Compound, Symmetry, Case, Functional, Remark, Isotropic hyperfine coupling constant of ⁶⁷Zn [MHz], Axial hyperfine parameter b(⁶⁷Zn) (where A∥ = a + 2b) [MHz]
indium gallium zinc oxide (InGaZnO4), P2/m, "Co substitutional on Ga, Ga and Zn ordered in rows, charge +1, spin 3/2, about Cs symmetry, nucleus: Zn with 4 O at 1.97 to 2.01 Å, 3.36 Å from the atom with the most spin, mean of 2 alike", DD-PBE0 on HSE06 geometries, the ground state is unsure; the isotropic part lacks core polarization, 1.17, 0.38
zinc(II) oxide (ZnO), -, "pair made of a Zn vacancy and a Si substitutional on Zn, charge +1, spin 1/2, about C1 symmetry, nucleus: Zn with 4 O at 1.93 to 2.01 Å, 2.01 Å from the atom with the most spin", HSE06, the isotropic part lacks core polarization, -17.5, 2.15